Crystal	Space group	Theory	Remark	Highest-frequency Γ mode without LO–TO splitting [cm⁻¹]
rhombohedral Ti₂Ni₃Cu₃	R32	EAM (force field)	without LO-TO splitting	312
CoNi5	P4/mmm	PET-OMat-S (machine-learned potential)	without LO-TO splitting	285
quaternary Heusler CrFeCoGe	-	SevenNet-0 (machine-learned potential)	without LO-TO splitting	209
orthorhombic Ta₅NbW₆	Immm	PET-MAD-S 1.6 (machine-learned potential)	without LO-TO splitting	198